Within optB88-vdW, SnS2 (space group Pnnm) is found to have an average volume per atom of 27.6 Å^3/atom.
Ga2BAlN3P (space group Pm) was studied in HSE06 hybrid DFT, where its lowest zone-centre optic mode frequency (negative when imaginary) equals 152.7 cm-1.
VNi5 (space group C2/m) (uniaxial ε_[001] = +1.5%, ε_⊥ = 0) was studied in PET-OMat-S (machine-learned potential), where its lowest zone-centre optic mode frequency (negative when imaginary) equals 169.7 cm-1.
Within DFT-LDA, RbK4CuO2S (space group P4/mmm) (remark: without LO-TO splitting) is found to have a highest Γ-point phonon frequency of 670 cm-1.
Within DFT (PBEsol), MgCdZn3S5 (space group R3m) (-1% uniaxial strain along [1-100]) (remark: without LO-TO splitting) is found to have a highest Γ-point phonon frequency of 390 cm-1.
Within DFT (PBEsol), TaW5 (space group P-3m1) is found to have an electronic density of states near the Fermi level (within about 0.2 eV) of 0.358 states/eV per atom, an orientationally averaged unscreened plasma frequency of 7.193 eV, an intraband plasma frequency ω_p (E ∥ ab) of 7.263 eV, a Drude plasma frequency for light polarized along c of 7.050 eV, a product of resistivity and electron mean free path, averaged over directions of 9.154 10⁻¹⁶ Ω m² and a bulk resistivity × MFP, basal plane of 9.080 10⁻¹⁶ Ω m².
CoPSe (space group P2_13) (constrained to the RhPSe lattice) was studied in DFT-LDA (remark: without LO-TO splitting), where its highest Γ-point phonon frequency equals 340 cm-1.
W2Ti2S7Se (space group P3m1) was studied in rVV10, where its ΔH_f equals -1.03 eV/atom.
Ta3NbCN3 (space group Pm) was studied in HSE06 hybrid DFT (remark: doubtful: it includes the strain energy of another functional's geometry), where its ΔH_f equals -1.05 eV/atom.
Within HSE06 hybrid DFT, TiMo3N4 (space group P-3m1) is found to have an average volume per atom of 9.7 Å^3/atom.
LaAlO3 (space group Imma) was studied in DFT (PBEsol), where its lattice parameter a equals 5.339 angstrom, its b-axis length equals 7.540 angstrom, its unit cell dimension c equals 5.363 angstrom, its ρ equals 6.580 g/cm^3 and its average nearest-neighbor distance equals 2.010 angstrom. In the lab, LaAlO3 (rhombohedral perovskite, R-3c) shows a density of 6.51 g/cm³.
GaAl3N4 (space group I-42m) was studied in PET-OMAD-S (machine-learned potential), where its bulk modulus K equals 191 GPa.